DFT results

Cu2InAlS4 (copper indium aluminum sulfide) (space group I-42m), uniaxial strain ε = -3% along [001] by hybrid DFT (HSE06) => mean transverse strain ε_trans 1.088 %
PtAlO2 (platinum aluminum oxide) (space group R-3m) by DFT (PBEsol) => B0 235 GPa
B7N4As3 (space group I-4m2), on the lattice of B7N4P3 by HSEsol => calculated direct gap Eg,dir 0.439 eV
MgYScPt2 (space group I-4m2) by DFT (r2SCAN) => wavenumber of the lowest-lying optical phonon at the Brillouin zone centre (negative if imaginary) 65.10 cm^-1